Simulation summary

1. Ti3Cu3O in Fd-3m: DFT (r2SCAN) specific surface energy of the easiest face in its most favourable termination 1.74 J/m², WF of the most easily formed facet in its most stable termination 3.47 eV
2. Mn₃GaC in Pm-3m: r2SCAN+rVV10 specific surface energy of the easiest face in its most favourable termination 1.63 J/m², WF of the most easily formed facet in its most stable termination 4.38 eV
3. ThPd₅Al₂ in I4/mmm: DFT (r2SCAN) specific surface energy of the easiest face in its most favourable termination 1.22 J/m², WF of the most easily formed facet in its most stable termination 3.54 eV
4. NiSbS (nickel antimonide sulfide) in P2₁3: r2SCAN+rVV10 specific surface energy of the easiest face in its most favourable termination 0.73 J/m²
5. Ba₂NbO₄ in I4/mmm: DFT (r2SCAN) specific surface energy of the easiest face in its most favourable termination 0.49 J/m², WF of the most easily formed facet in its most stable termination 2.23 eV
6. ScTiO in P3m1: DFT (r2SCAN) specific surface energy of the easiest face in its most favourable termination 1.20 J/m², WF of the most easily formed facet in its most stable termination 3.23 eV
7. NiRhSn₄ in P4/mmm: DFT (r2SCAN) specific surface energy of the easiest face in its most favourable termination 0.58 J/m², WF of the most easily formed facet in its most stable termination 4.50 eV
8. Fe₄CoSiB₂ in I4/mcm: DFT (r2SCAN) specific surface energy of the easiest face in its most favourable termination 2.04 J/m², WF of the most easily formed facet in its most stable termination 4.80 eV
9. LaNi₂Al₃ in Cmcm: DFT (r2SCAN) specific surface energy of the easiest face in its most favourable termination 1.09 J/m²
10. ZrRuSi in P-62m: DFT (r2SCAN) specific surface energy of the easiest face in its most favourable termination 2.11 J/m², WF of the most easily formed facet in its most stable termination 4.05 eV
11. Mn3FeCo4 in P4/mmm: DFT (r2SCAN) specific surface energy of the easiest face in its most favourable termination 1.57 J/m², WF of the most easily formed facet in its most stable termination 3.82 eV
12. Sr₂Sb in I4/mmm: r2SCAN+rVV10 specific surface energy of the easiest face in its most favourable termination 0.54 J/m², WF of the most easily formed facet in its most stable termination 2.00 eV
13. Sc₂CuSb₄ in P-4m2: DFT (r2SCAN) specific surface energy of the easiest face in its most favourable termination 0.48 J/m², WF of the most easily formed facet in its most stable termination 4.96 eV
14. Mg2Ga5 in I4/mmm: DFT (r2SCAN) specific surface energy of the easiest face in its most favourable termination 0.76 J/m², WF of the most easily formed facet in its most stable termination 4.28 eV
15. ScTaC₂ in R-3m: DFT (r2SCAN) specific surface energy of the easiest face in its most favourable termination 1.63 J/m², WF of the most easily formed facet in its most stable termination 4.14 eV
16. Hf₂Nb₃Si₄ in P4₁2₁2: DFT (r2SCAN) specific surface energy of the easiest face in its most favourable termination 2.01 J/m², WF of the most easily formed facet in its most stable termination 4.44 eV
17. La₂SnSb in Cmcm: DFT (r2SCAN) specific surface energy of the easiest face in its most favourable termination 0.56 J/m²
18. Sc₃Rh₅B₂ in P4/mbm: r2SCAN+rVV10 specific surface energy of the easiest face in its most favourable termination 2.43 J/m²
19. ScHfSi₂ in Amm2: DFT (r2SCAN) specific surface energy of the easiest face in its most favourable termination 1.37 J/m², WF of the most easily formed facet in its most stable termination 3.39 eV
20. Hf₂Zr₂C₃ in C2/m: DFT (r2SCAN) specific surface energy of the easiest face in its most favourable termination 2.08 J/m², WF of the most easily formed facet in its most stable termination 3.41 eV
21. InWO4 in P-1: r2SCAN+rVV10 specific surface energy of the easiest face in its most favourable termination 0.27 J/m²
22. ThSbTe in P4/nmm: r2SCAN+rVV10 specific surface energy of the easiest face in its most favourable termination 0.52 J/m², WF of the most easily formed facet in its most stable termination 3.89 eV
23. ScWSi in P-62m: DFT (r2SCAN) specific surface energy of the easiest face in its most favourable termination 1.46 J/m²
24. Sr₄PdCd₃ in P4/mmm: r2SCAN+rVV10 specific surface energy of the easiest face in its most favourable termination 0.65 J/m²
25. MnCoSn4 in I422: DFT (r2SCAN) specific surface energy of the easiest face in its most favourable termination 0.51 J/m², WF of the most easily formed facet in its most stable termination 4.40 eV
26. ZrOsP in P-62m: r2SCAN+rVV10 specific surface energy of the easiest face in its most favourable termination 1.57 J/m², WF of the most easily formed facet in its most stable termination 4.23 eV
27. Hf3Tc2Pt in P4/mmm: DFT (r2SCAN) specific surface energy of the easiest face in its most favourable termination 1.88 J/m², WF of the most easily formed facet in its most stable termination 3.23 eV
28. rock-salt scandium monobismuthide in Fm-3m: r2SCAN+rVV10 specific surface energy of the easiest face in its most favourable termination 0.68 J/m², WF of the most easily formed facet in its most stable termination 4.18 eV
29. V₄SiC₂ in Cmcm: DFT (r2SCAN) specific surface energy of the easiest face in its most favourable termination 2.00 J/m², WF of the most easily formed facet in its most stable termination 4.47 eV
30. Zr₅GeSb₃ in P6₃/mcm: r2SCAN+rVV10 specific surface energy of the easiest face in its most favourable termination 0.87 J/m², WF of the most easily formed facet in its most stable termination 4.27 eV
31. Hf₅BN₄ in I4/m: DFT (r2SCAN) specific surface energy of the easiest face in its most favourable termination 1.72 J/m²
32. Th₂Au₂In in P4/mbm: DFT (r2SCAN) specific surface energy of the easiest face in its most favourable termination 1.13 J/m²